Simulation summary

Q: What does r2SCAN+rVV10 give for Rh/Rh(1 ML)/Ir(111) with the overlayer pseudomorphic, single adatom (remark: functionals disagree on its spin; the added element's arrangement is assumed)?
A: The hcp-hollow energy minus fcc-hollow energy is -0.050 eV.

Q: What does r2SCAN+rVV10 give for a single Si adatom on the Ru(0001) surface (remark: the program warned about an electronic state)?
A: The hcp-hollow energy minus fcc-hollow energy is -0.300 eV.